With DD-PBE0, we obtain for one excess H₂O, molecular or hydrolysed into two hydroxyls, in a-GaZnO (Ga:Zn = 1:2) (at a site beside a void where it rests at charge 0 as two hydroxyls, with O bonded to Ga at 1.90 Å, Zn at 2.03 Å, Zn at 2.44 Å, and O bonded to Zn at 1.99 Å, Zn at 2.05 Å, Zn at 2.36 Å) (remark: a learned potential made the glass; not checked against measurements, and a related check on crystals missed; one site in one model) an energy change on splitting the molecule into two hydroxyl groups of -0.48 eV.
With HISS, we obtain for one added water molecule (whole or as two hydroxyls) in amorphous Ga-Zn oxide (Ga:Zn = 1:1) (at a site beside a void where it rests at charge 0 as two hydroxyls, with O bonded to Ga at 1.92 Å, Zn at 2.12 Å, and O bonded to Zn at 2.07 Å, Zn at 2.13 Å, Zn at 2.20 Å) (remark: a learned potential made the glass; not checked against measurements, and a related check on crystals missed; one site in one model; includes a lasting rearrangement of the glass) an energy change on splitting the molecule into two hydroxyl groups of -0.99 eV.